Simulation summary

With optB88-vdW//r2SCAN+rVV10, we obtain for the reaction [C4H9S]* + ZrCp(NMe2)3 → NMe2* + [C4H9S]Zr(C5H5)(NMe2)2 (ZrCp(NMe2)3 = (cyclopentadienyl)tris(dimethylamido)zirconium) at a full inhibitor layer of butanethiol (bound by BuSH + OH* → C4H9S* + H2O; 3.3 per nm²) on amorphous HfO2 surface bearing 6.7 OH groups per nm² (1.19 nm² surface unit cell) (remark: not checked against measurements; from a constrained structure, not a true saddle; one patch of a glass that a learned potential made) an apparent activation energy relative to the separated reactants of 0.22 eV and a reaction barrier from the adsorbed state of 1.32 eV.
Calculations on the reaction RuO4 → RuO3* + O* at a full inhibitor layer of 1-hexyne (bound by BuCCH → C6H9* + ½ H2; 6.3 per nm²), less one molecule per cell, on bare Ru(0001) surface (1.57 nm² surface unit cell) with rev-vdW-DF2//r2SCAN+rVV10 (remark: not checked against measurements; a structure isn't fully relaxed; from a constrained structure, not a true saddle; the inhibitors move aside, over an unknown barrier; the top may be a constrained point on the way into the layer) yield an apparent activation energy relative to the separated reactants of -0.26 eV and an E_TS(inhibited) − E_TS(uninhibited), each at its best site of 4.27 eV.
Calculations on the reaction Ru(tmm)(CO)3 → C7H5O3Ru* + H* (by C-H scission; Ru(tmm)(CO)3 = tricarbonyl(trimethylenemethane)ruthenium) at a full inhibitor layer of aniline (bound by aniline → C6H6N* + ½ H2; 2.7 per nm²) on bare W(110) surface (1.48 nm² surface unit cell) with rev-vdW-DF2//r2SCAN+rVV10 (remark: not checked against measurements; an unconfirmed saddle) yield an apparent activation energy relative to the separated reactants of 1.09 eV, a reaction barrier from the adsorbed state of 1.70 eV and an E_TS(inhibited) − E_TS(uninhibited), each at its best site of 6.09 eV.
With rev-vdW-DF2//r2SCAN+rVV10, we obtain for the reaction HfCl4 → HfCl3* + Cl* at a full inhibitor layer of (dimethylamino)trimethylsilane (bound by SiMe3(NMe2) → SiC5H14N* + ½ H2; 1.9 per nm²) on bare Cu(110) surface (1.08 nm² surface unit cell) (remark: not checked against measurements; from a constrained structure, not a true saddle; the inhibitors move aside, over an unknown barrier) an apparent activation energy relative to the separated reactants of -0.24 eV, a reaction barrier from the adsorbed state of 0.53 eV and an E_TS(inhibited) − E_TS(uninhibited), each at its best site of 0.98 eV.